Calculated properties

Q: What does r²SCAN give for the As4 Pd4 Ti1 Zr2 (101̄) surface (#6) (top layer Pd, then Pd, As, Pd and Ti)?
A: The work function φ is 4.28 eV.